Computed values

Formula; Space group; Theory; E_onset (direct absorption, α = 1/μm) [eV]; Theoretical absorption threshold measured from the band-gap energy [eV]; E_onset (direct absorption, α = 10/μm) [eV]; α_dir(589 nm) [per μm]; Ideal solar conversion efficiency of a 0.5 micron thick PV cell without phonon-assisted absorption [%]
calcium tetrafluoroborate (Ca(BF4)2); C2/m; r2SCAN+rVV10 shifted to the HSE06 gap; 11.05; 0.12; 11.33; 0.00; 0.0